{"compound": "rhombohedral Y2AsTe", "space_group": "R-3m, No. 166", "method": "r2SCAN+rVV10", "net magnetization [Bohr magnetons per atom]": 0.0}
{"compound": "hexagonal PbTb2C", "space_group": "P6_3/mmc, No. 194", "method": "PBEsol", "formation energy per atom [eV per atom]": -0.5}